Q: What does r²SCAN give for Mo1 Pt1 Se6 Sn1 [#8] (remark: doubtful: it includes the strain energy of another functional's geometry)?
A: The formation energy is -0.4 eV per atom.

Q: What does LDA give for a (11-20) slab of Hg1 Mn1 Te2 [#166] (7.6 Å slab)?
A: The net magnetic moment is 0.8 μB per atom.

Task: estimate the SOGGA result for Li8 O16 Se1 Te3 [#3].
Answer: mean electronic relative permittivity 3.491 and long-wavelength refractive index (mean over directions) 1.868

Task: estimate the MACE-MPA-0 (machine-learned potential) result for a (110) slab of zircon-type neodymium chromate(V) (5.1 Å slab).
Answer: surface energy 0.7 J/m²